Simulation summary

## RbAgHgSe2 (C2/m), (010) slab, 6.6 Å film
HSEsol results
electron affinity: 2.96 eV